Calculated properties

Crystal  Symmetry  System  Functional  Remark  Distance between the Ge-N neighbours that the load stretches most (at 12.5% tensile strain) [Å]  Distance between the Ge-N neighbours that the load stretches most (at 13.8% tensile strain) [Å]  Distance between the Ge-N neighbours that the load stretches most (at 14.4% tensile strain) [Å]  Distance between the Ge-N neighbours that the load stretches most (at 14.7% tensile strain) [Å]
AlN  P63mc  ordered alloy with Ge on 1 of 8 Al sites, wurtzite structure, neutral Al7GeN8 cell of symmetry P3m1, in tension along [0001], other stresses relaxed  DFT (r2SCAN)  run without spin, though a magnetic state lies lower at the highest stress  2.831  2.944  3.041  3.679